Relaxed structures from a DFT study of the aqueous cleavage of the Sc-N bond of ScCl2(H2O)-NHSc(OH)2(H2O) (a cluster model of ScN) by water; 3 further explicit waters, hydrolysis

They can include metastable forms and fragments. Learned potentials proposed many of the starting structures.

The reactants' complex (2 Cl, 15 H, 1 N, 8 O and 2 Sc atoms, singlet), relaxed in B3LYP-D4 in a continuum of water:
28
pbc="F F F"
O -1.939 -0.754 -1.109
Sc -1.818 0.567 0.405
O -1.592 -1.149 1.779
O -3.23 1.379 1.478
N 0.254 1.055 0.803
Sc 1.758 0.673 -0.786
O 2.71 -0.79 0.669
Cl 3.372 2.304 0.142
Cl 3.23 -0.136 -2.661
O 0.673 1.901 -1.946
O 0.579 -1.163 -1.336
O 0.613 -2.511 1.04
O -1.703 2.171 -1.076
H -2.414 -1.592 -1.023
H 0.842 2.016 -2.891
H 2.094 -1.481 1.009
H -4.112 1.069 1.724
H 0.578 0.615 1.669
H 3.149 -0.405 1.443
H 0.327 2.064 0.973
H -0.802 -1.727 1.599
H -1.59 -0.967 2.731
H 0.852 -1.548 -2.183
H -0.442 -1.052 -1.354
H 0.674 -3.476 1.099
H 0.561 -2.29 0.081
H -1.857 3.079 -0.775
H -0.767 2.149 -1.506

The products' complex (2 Cl, 15 H, 1 N, 8 O and 2 Sc atoms, singlet), relaxed in B3LYP-D4 in a continuum of water:
28
pbc="F F F"
O -3.694 0.564 1.05
Sc -1.93 0.164 0.388
O -1.503 1.967 -0.714
O -1.645 -0.82 -1.325
N -0.257 0.855 1.75
Sc 2.26 0.672 -1.293
O 2.106 -0.382 0.39
Cl 3.852 2.309 -0.327
Cl 3.829 -0.223 -2.951
O 0.876 2.103 -1.601
O 0.767 -0.64 -2.215
O 0.734 -2.622 0.7
O -1.626 -1.745 1.404
H -4.578 0.222 0.86
H -0.54 2.047 -1.091
H 1.291 -1.793 0.596
H 1.046 -1.536 -2.457
H -0.323 0.499 2.707
H 2.775 -0.257 1.079
H -0.157 1.871 1.814
H -1.716 2.822 -0.309
H 1.171 3.015 -1.464
H -1.908 -1.75 -1.391
H -0.19 -0.718 -1.863
H 0.624 0.487 1.351
H 1.202 -3.173 1.345
H -0.72 -2.146 1.201
H -1.748 -1.793 2.364

The products' complex (2 Cl, 15 H, 1 N, 8 O and 2 Sc atoms, singlet), relaxed in B3LYP-D4 in a continuum of water:
28
pbc="F F F"
O -2.419 -3.209 0.5
Sc -1.443 -1.498 0.55
O 2.015 3.302 -0.427
O 0.071 -1.158 1.824
N -2.958 -0.685 2.094
Sc 2.172 1.095 -0.987
O 1.326 0.914 0.998
Cl 2.698 1.725 -3.333
Cl 4.489 1.264 -0.139
O -1.876 0.09 -0.617
O 0.105 1.34 -1.6
O -0.007 -2.232 -0.929
O 2.152 -0.882 -1.182
H -3.36 -3.331 0.685
H -0.708 0.846 -1.196
H -0.317 -2.493 -1.809
H -0.062 1.444 -2.548
H -2.992 -1.267 2.936
H 0.91 1.682 1.415
H -3.914 -0.649 1.729
H 2.823 3.84 -0.422
H -2.633 0.674 -0.468
H 0.849 0.075 1.348
H 1.35 3.83 -0.897
H -2.73 0.263 2.405
H 0.865 -1.71 -1.058
H 2.937 -1.435 -1.064
H 0.655 -1.836 2.19

The reactants' complex (2 Cl, 15 H, 1 N, 8 O and 2 Sc atoms, singlet), relaxed in B3LYP-D4 in a continuum of water:
28
pbc="F F F"
O -1.025 -1.849 -0.414
Sc -1.457 0.103 0.538
O -1.07 -1.187 2.391
O -2.261 1.477 1.694
N 0.647 0.725 0.649
Sc 2.176 0.015 -0.757
O -3.515 -0.9 0.535
Cl 3.662 -0.763 1.082
Cl 3.879 0.031 -2.619
O 0.773 0.873 -2.208
O 1.434 -1.826 -1.086
O 2.998 2.149 -0.5
O -1.621 0.911 -1.318
H -1.253 -2.668 0.048
H 0.807 0.59 -3.133
H -3.733 -1.503 -0.193
H -3.02 1.421 2.289
H 1.001 0.546 1.593
H -4.285 -0.319 0.636
H 0.615 1.748 0.572
H -0.403 -1.888 2.317
H -0.869 -0.72 3.218
H 1.925 -2.605 -0.791
H -0.038 -1.925 -0.69
H 3.005 2.551 0.383
H 3.875 2.322 -0.879
H -2.032 1.78 -1.43
H -0.215 0.91 -1.926

A reactant or product on its own (2 Cl, 3 H, 2 O and 1 Sc atoms, singlet), relaxed in B3LYP-D4 in a continuum of water:
8
pbc="F F F"
O -0.394 0.206 -1.81
Sc 0.552 0.06 -0.209
O -0.903 -0.116 1.325
Cl 1.885 1.983 0.22
Cl 1.969 -1.853 -0.222
H -0.572 0.349 -2.747
H -0.707 -0.263 2.267
H -1.831 -0.366 1.177
